Within GGA-PBE, the (11-20) surface of Sn2AsI [R-3m] (4.2 Å film) (remark: doubtful: it includes the strain energy of another functional's geometry) is found to have a surface energy per unit area of 0.17 J/m².
Within PET-OMat-S (machine-learned potential), a (110)-oriented B2 GaIr surface (6.5 Å film) is found to have a surface energy per unit area of 1.19 J/m².